Simulation summary

r²SCAN+rVV10 gives Sr/Ti co-doped rocksalt AlN with 8.33% Sr and 8.33% Ti on the cation sites (stress-free, Al40Sr4Ti4N48 SQS supercell, one configuration) an average Bader charge of Al of 2.52 e, an average Bader charge of Ti of 2.09 e, an average Bader charge of Sr of 1.37 e and an average Bader charge of N of -2.39 e. r²SCAN+rVV10 predicts that antipolar orthorhombic (Pbca) Hf0.5Zr0.5O2 with Al on 6.25% of the cation sites and P on 6.25% of the cation sites (stress-free, one quasi-random Hf14Zr14Al2P2O64 cell) has an average Bader charge of Al of 2.59 e, an average Bader charge of Hf of 2.73 e, an average Bader charge of Zr of 2.68 e, an average Bader charge of P of 3.85 e and an average Bader charge of O of -1.39 e. r²SCAN+rVV10 predicts that layered hexagonal AlN co-doped with 16.7 cat% Zn and 16.7 cat% Si, held flat (pinned to the wurtzite polymorph's (0001) surface mesh, biaxial in-plane strain of 0%, cation disorder from a single Al32Zn8Si8N48 SQS) has an average Bader charge of Al of 2.52 e, an average Bader charge of Zn of 1.14 e, an average Bader charge of Si of 3.16 e and an average Bader charge of N of -2.40 e. r²SCAN+rVV10 gives zinc-blende-type Al0.75Sc0.25N alloyed with Zn and Hf at cation fractions of 2.08% and 2.08%, respectively (stress-free, Al34Sc12HfZnN48 SQS supercell, one configuration) an average Bader charge of Al of 2.48 e, an average Bader charge of Sc of 1.87 e, an average Bader charge of Zn of 1.04 e, an average Bader charge of Hf of 2.30 e and an average Bader charge of N of -2.30 e.